{"formula": "amorphous In-Ga-Zn oxide (In:Ga:Zn = 5:1:3)", "case": "In atom (with a share of the trapped electrons; neighbours O at 2.12, 2.27, 2.29, 2.34 and 2.36 Å; nearest metal Zn at 2.84 Å; 2.01 Å from the defect) at an O vacancy (charge 0; the missing O was bonded to 3 In; nearest metals In at 2.0 Å, Zn at 2.2 Å, In at 2.4 Å, In at 2.5 Å and In at 2.9 Å)", "xc": "r²SCAN", "remark": "not checked against measurements; a learned potential made the glass; the structure isn't a minimum in HSE06; it may ionize in a larger cell; with the core hole its sign may differ", "initial-state In 1s core-level binding energy shift relative to the In average in the defect-free film [eV]": 0.24, "change in the atom's initial-state In 1s binding energy on introducing the defect [eV]": 0.42}
{"formula": "Si(111), with one CH3 on each top Si atom", "case": "band of the antisymmetric C-H stretch of CH3 bonded to Si (18 modes per cell), 1.2 nm² cell", "xc": "rev-vdW-DF2", "mean bond distance of the stretching bonds [Å]": 1.101}
{"formula": "*Mo(NH₂)(HI)I → *Mo(NH₂)I + *HI on β-Mo₂N(001) (Mo/N-terminated)", "xc": "r2SCAN+rVV10//rev-vdW-DF2", "remark": "this method puts whole depositions too far uphill; the program warned about an electronic state", "energy change of the surface reaction, each species adsorbed on its own [eV]": -0.05}
{"formula": "V_O near the a-Al₂O₃/a-In₃GaZn₂O₈ interface", "case": "2.4 Å into the amorphous In3GaZn2O8 from interface 2, total charge 0, reaction: the O vacancy + H2 → 2 H on its cations", "xc": "RPBE", "remark": "one path at one site in one model; not checked against measurements", "ΔEIS vs. neutral site + H₂(g) [eV]": 0.88, "saddle-point energy relative to the neutral site and H₂ at infinite separation [eV]": 2.23, "ΔEFS vs. neutral site + H₂(g) [eV]": 1.76}
{"formula": "initially bare RuAl(110), after adsorbing 16.0 Cl per nm²", "case": "reaction Cl(g) → Cl(surface), 1.00 nm² cell", "xc": "RPBE//r2SCAN+rVV10", "remark": "r2SCAN+rVV10 missed its lab check; a rebuilt layer, which a real surface needn't reach; r2SCAN+rVV10's magnetism here may be an artefact", "mean differential reaction energy over the range from zero to this coverage [eV]": -2.60}
{"formula": "SiH₂N(CH₃)₂* → SiHN(CH₃)₂* + H* on the Si-terminated Mo₅Si₃(110) surface", "xc": "optB88-vdW//rev-vdW-DF2", "remark": "not checked against measurements", "energy change of the surface reaction, each species adsorbed on its own [eV]": -0.11}
{"formula": "β-Ga2O3", "sg": "C2/m", "case": "Ag on Ga's site, on the Ga site with 6 O neighbours at a mean 2.00 Å, net spin 1 μB at charge -1 and 0 μB at charge -2", "xc": "HISS", "configuration-coordinate difference ΔQ between the q = -1 and q = -2 equilibrium geometries [amu^½ Å]": 3.53, "max. atomic displacement, -1/-2 [Å]": 0.30}
{"formula": "gas-phase reaction Nb(OEt)5 + H2 → NbH(OEt)4 + EtOH", "xc": "CCSD(T)//PBE0-D3(BJ)", "remark": "not checked against measurements", "molar enthalpy of reaction, Δ_rH_m, at 298 K [kJ/mol]": 117.8}
{"formula": "gaseous RuCpMe(CO)2⁺", "case": "doublet, cation of: dicarbonyl(cyclopentadienyl)(methyl)ruthenium", "xc": "ωB97X-D3(BJ)", "Hirshfeld atomic charge of Ru [e]": 0.44, "Hirshfeld charge on the Cp ligand [e]": 0.34, "net Hirshfeld charge on the Me ligand [e]": -0.02, "Hirshfeld charge q(CO) of each carbonyl ligand [e]": 0.12, "Hirshfeld spin population on the Ru atom": 0.64, "Hirshfeld spin population ρs(Cp)": 0.17}
{"formula": "CH₂CH(ads) → CH₂C(ads) + H(ads) on Si-terminated C54-phase TiSi₂(111)", "xc": "optB88-vdW//rev-vdW-DF2", "remark": "the same calculation in rev-vdW-DF2 missed its lab check", "transition-state energy relative to the adsorbed reactant [eV]": 1.21}
{"formula": "gas-phase reaction PbF2 → PbF + F", "xc": "ωB97M(2)//PBE0-D3(BJ)", "remark": "spin-orbit coupling is treated only roughly", "ΔH_diss(298 K) of the bond [kJ/mol]": 430.0}
{"formula": "β-Si3N4", "sg": "P63/m", "case": "Bi on Si's site, charge -1, atom: N with 2 Si at 1.62 Å, 1.8 Å from the defect", "xc": "r2SCAN ΔSCF", "remark": "such values missed their lab check", "N 1s binding energy shift with respect to the corresponding site in the pristine bulk [eV]": -3.08, "N 1s core-level binding energy shift relative to the average over N sites in the perfect crystal [eV]": -3.39, "initial-state contribution to the N 1s core-level shift relative to the same site in the perfect crystal [eV]": -2.92, "final-state relaxation contribution to the N 1s BE shift from the perfect-lattice value at the same site [eV]": -0.16}
{"formula": "TiN(001)/a-Ta₂O₅/TiN(001) MIM structure with 5.2 added oxygen atoms per nm²", "case": "N atom (bonded to 6 Ti at 2.07 to 2.36 Å; 2.2 Å into the electrode from the electrode's outer plane) in a stack", "xc": "PBEsol ΔSCF on r2SCAN geometries", "remark": "atoms' shifts narrowly missed their lab check; one small model of the interface", "N 1s binding energy relative to the Fermi level, calibrated to one measured line [eV]": 397.18, "shift in N 1s binding energy from its average over the electrode's interior nitrogen atoms [eV]": -0.29, "N 1s XPS shift (initial-state part, referenced to the average peak position inside the electrode) [eV]": -0.23, "final-state contribution to the N 1s core-level shift relative to the mean line inside the electrode [eV]": -0.06}
{"formula": "gaseous (dimethylamino)silane (SiH3(NMe2))", "case": "N atom (bonded to 2 C and Si), isolated molecule", "xc": "PBEsol ΔSCF on r2SCAN+rVV10 geometries", "N 1s core-electron binding energy (CEBE) relative to vacuum after calibration to a single measured line [eV]": 404.51, "ΔEB(N 1s) relative to N bound to 3 H in NH₃(g) [eV]": -1.01}
{"formula": "a-InGaZnO₄ cooled at a rate of 3 × 10¹² K/s", "case": "H atom (neighbours In at 1.78 Å (which has 5 O), In at 2.03 Å (4 O); nearest O at 2.54 and 2.55 Å) at an O vacancy holding one H (charge -1; as H on metal; the missing O was bonded to 2 In and 1 Zn; nearest metals Zn at 1.4 Å, Ga at 1.5 Å, In at 2.4 Å, Zn at 2.9 Å and Zn at 3.5 Å)", "xc": "r²SCAN", "remark": "such values missed their lab check, which had only other elements; a learned potential made the glass; metals trap two of the electrons, and in HSE06 such forms are almost never as stable as charge +1", "²H quadrupole coupling constant C_Q [MHz]": 0.052, "electric field gradient asymmetry parameter": 0.48}
{"formula": "Cu2O(100) with 5.6 bridging OH per nm² (a model of copper's native oxide)", "case": "bis(cyclopentadienyl)dihydridomolybdenum adsorbed, 1.43 nm² cell, gas at 10 Pa", "xc": "transition-state theory on HSE06-D3(BJ)//r2SCAN+rVV10", "remark": "not checked against measurements", "log₁₀ of the equilibrium fractional surface coverage of the undissociated molecule at 250 °C, reactions excluded": -2.6}
{"formula": "single Cu atom adsorbed on the Co(0001) surface at a biaxial tensile strain of 3%", "xc": "RPBE", "shortest interatomic distance to Co at the top of the lowest hopping barrier [Å]": 2.38, "Δz from the clean surface's topmost atom, at the saddle point of the hop with the lowest activation energy [Å]": 1.93, "Bader charge at the saddle point of the lowest-barrier hop [e]": -0.03, "magnitude of the Hirshfeld atomic spin population N↑ − N↓ of the adatom at the easiest hop's saddle point [μB]": 0.06}
{"formula": "alpha-quartz silica", "case": "defect pair of fluorine replacing oxygen and phosphorus replacing silicon, charge -1, spin 1/2, about C1 symmetry, nucleus: O with 2 Si at 1.59 to 1.71 Å, 2.98 Å from the atom with the most spin", "xc": "r2SCAN on HSE06 geometries", "remark": "this charge is never the stable one", "¹⁷O CQ [MHz]": -5.45, "local spin population from Voronoi analysis [electrons]": 0.026}
{"formula": "the gas-phase reaction (CH3)2NNH2 → CH3NCH2 + NH3", "xc": "RPBE//PBE0-D3(BJ)", "remark": "not checked against measurements", "298 K enthalpy of reaction [kJ/mol]": -69.4}
{"formula": "ordered Ge₀.₂₅Si₀.₇₅", "sg": "P-4m2, tetragonal", "case": "lithium replacing germanium, an ordered alloy", "xc": "HSE", "remark": "a charge may not be stable; this method missed its lab check on levels", "zero-phonon line energy E_ZPL for capture of a hole by the defect with charge -1 [eV]": 0.50}
{"formula": "amorphous TiO₂ with 4.1 OH/nm²", "case": "reaction Ru(tmm)(CO)3 → Ru(tmm)(CO)2* + CO (Ru(tmm)(CO)3 = tricarbonyl(trimethylenemethane)ruthenium) at a full inhibitor layer of acetic acid (bound by AcOH + OH* → C2H3O2* + H2O; 4.1 per nm²), less one molecule per cell,, 1.46 nm² cell", "xc": "optB88-vdW//r2SCAN+rVV10", "remark": "not checked against measurements; one patch of a glass that a learned potential made", "ΔE, separated reactants → adsorbed products [eV]": 0.34, "E(separated products) − E(separated reactants) [eV]": 0.68}
{"formula": "amorphous gallium zinc oxide with an atomic Ga:Zn ratio of 1:5", "case": "O atom (of a hydroxyl; neighbours Ga at 1.92 Å (which has 4 O), Zn at 2.01 Å (4 O); H at 0.985 Å; 0.99 Å from the defect) at interstitial H (charge -1; as a hydroxyl; nearest metals Ga at 2.4 Å, Zn at 2.5 Å, Zn at 2.5 Å, Zn at 2.6 Å and Zn at 3.0 Å)", "xc": "HSE06 on r2SCAN geometries", "remark": "such values missed their lab check; a learned potential made the glass; it may ionize in a larger cell; metals trap two of the electrons, and in HSE06 such forms are almost never as stable as charge +1; includes a lasting rearrangement of the glass", "¹⁷O quadrupole coupling constant (C_Q) [MHz]": -5.20, "electric field gradient asymmetry parameter": 0.67}
{"formula": "the reaction CH3CHCH2* → CH3CHCH* + H* on Cu(111)", "xc": "r2SCAN+rVV10//rev-vdW-DF2", "remark": "not checked against measurements", "energy change of the surface reaction, each species adsorbed on its own [eV]": 0.39}
{"formula": "the gas-phase reaction Rh(allyl)(chd) → Rh(chd) + allyl", "case": "chd: 1,3-cyclohexadiene", "xc": "ωB97M(2)//PBE0-D3(BJ)", "remark": "not checked against measurements; a structure keeps a stray imaginary mode", "ΔH_diss(298 K) of the bond [kJ/mol]": 375.7}
{"formula": "gas-phase reaction CH3CH2SH + Si(O)(OSiH3)2 → Si(OH)(OSiH3)2(SCH2CH3)", "case": "second reactant: a molecular model of a silanone, which is an Si=O; surface modeled: silica", "xc": "collision theory for hard spheres 5 Å across", "remark": "not checked against measurements; no saddle was found, and the real rate may be far lower", "log10 of an upper limit on the rate constant (cm³ molecule⁻¹ s⁻¹) at 100 °C in the high-pressure limit": -9.5, "log10 of an upper limit on the rate constant (cm³ molecule⁻¹ s⁻¹) at 200 °C in the high-pressure limit": -9.4, "log10 of an upper limit on the rate constant (cm³ molecule⁻¹ s⁻¹) at 300 °C in the high-pressure limit": -9.4, "log10 of an upper limit on the rate constant (cm³ molecule⁻¹ s⁻¹) at 400 °C in the high-pressure limit": -9.3}
{"formula": "sellaite (magnesium fluoride)", "case": "molybdenum in an interstitial position", "xc": "HSE", "remark": "this charge state isn't settled", "nearest-neighbor Mo-F distance (charge state +4) [Å]": 1.93, "nearest-neighbor Mo-F distance (charge state +3) [Å]": 2.00, "nearest-neighbor Mo-F distance (charge state +2) [Å]": 2.07, "nearest-neighbor Mo-F distance (charge state +1) [Å]": 2.16, "nearest-neighbor Mo-F distance (charge state 0) [Å]": 2.19, "nearest-neighbor Mo-F distance (charge state -1) [Å]": 2.28}
{"formula": "H_i defect in amorphous In-Ga-Zn oxide, cation ratio In:Ga:Zn = 2:1:3", "case": "mean over 6 sites with 2 Zn around the site, Fermi level at the conduction band minimum, against ½H2", "xc": "HSE", "remark": "a learned potential made the glass; not checked against measurements", "defect formation energy for q = -1, with only the hydride counted at q = -1 [eV]": 1.17}
{"formula": "isolated neutral He–Rh atom pair", "case": "lowest electronic state found, relative to the separate atoms", "xc": "scalar-relativistic ωB97M-V", "remark": "not checked against measurements", "interaction energy at a separation of 2.2 Å [eV]": -0.063, "interaction energy at a separation of 2.4 Å [eV]": -0.012, "interaction energy at a separation of 2.6 Å [eV]": -0.027, "interaction energy at a separation of 2.8 Å [eV]": -0.018}
{"formula": "Ta₂C (tantalum hemicarbide)", "sg": "P-3m1, trigonal", "case": "vacancy-mediated nickel diffusion, on Ta's site, paired with a vacancy of Ta", "xc": "optB86b-vdW on r2SCAN geometries", "remark": "not checked against measurements; activation energies built on it missed their lab check", "activation energy for migration within the (001) plane [eV]": 3.18, "upper bound on the 3D migration barrier [eV]": 4.54, "energy of the highest solute–vacancy exchange transition state above the lowest-energy solute–vacancy pair [eV]": 1.97}
{"formula": "gaseous Sc(iPrCp)3", "xc": "PBE0-D3(BJ)", "magnitude of the dipole moment [D]": 0.26, "HOMO level [eV]": -5.18, "calculated frontier orbital energy gap [eV]": 3.90, "vibrational zero-point energy [kJ/mol]": 1329.2, "S⦵(298 K) [J/(mol K)]": 712, "harmonic frequency of the strongest IR band [cm-1]": 801}
{"formula": "an extra Ru atom in amorphous Al2SiO5", "case": "charge +3, Fermi level at mid-gap, mean over cells' lowest sites", "xc": "PBEsol on r2SCAN geometries", "remark": "not checked against measurements; a learned potential made the glass", "formation energy in the Ru-rich limit (bulk Ru reference) [eV]": 6.15, "E_sol vs. isolated Ru atom [eV]": -1.62}
{"formula": "gaseous Mo(C2H4)(CO)3", "case": "name: tricarbonyl(ethylene)molybdenum", "xc": "ωB97M-V//ωB97X-D3(BJ)", "energy change of the cation on relaxation from the neutral geometry [eV]": -0.36, "energy change on structural relaxation of the anion after vertical electron attachment [eV]": -0.19}